With HSE06, we obtain for the vacancy-Ca pair (VO–CaHf) in monoclinic HfO2 in P2_1/c (charge +1, spin 1/2, on the O site with 3 Hf at a mean 2.08 Å, about C1 symmetry, nucleus: Ca with 6 O at 2.20 to 2.32 Å, part of the defect, 2.26 Å from the atom with the most spin) (remark: this charge is never the stable one) a CQ(⁴³Ca) of -6.33 MHz, an EFG asymmetry parameter η of 0.48, a ∫(ρ↑ − ρ↓) dV over the atom's Voronoi cell of 0.000 electrons, a Ns↑ − Ns↓ in the atom's PAW sphere of -0.001 electrons and a d-orbital spin population in the atom's PAW sphere of -0.001 electrons. Calculations on the Ta-Ca pair (TaZr–CaZr) in baddeleyite (ZrO2) (charge -2, spin 1/2, about C1 symmetry, nucleus: Ca with 7 O at 2.22 to 2.43 Å, part of the defect, 3.31 Å from the atom with the most spin) with HSE06 yield a CQ(⁴³Ca) of -1.60 MHz, an EFG asymmetry parameter η of 0.58 and a ∫(ρ↑ − ρ↓) dV over the atom's Voronoi cell of 0.000 electrons. With r2SCAN on HSE06 geometries, we obtain for Sn-site Ca (CaSn) in rutile SnO2 (charge 0, spin 1, about C2v symmetry, nucleus: Ca with 6 O at 2.17 to 2.38 Å, part of the defect, 2.38 Å from the atom with the most spin) a CQ(⁴³Ca) of -4.16 MHz and a ∫(ρ↑ − ρ↓) dV over the atom's Voronoi cell of -0.009 electrons.